Simulation summary

* NaCl-type ScAs, pressure: 10 GPa: PET-OMAD-S (machine-learned potential) (remark: without LO-TO splitting) top optical phonon 287 cm⁻¹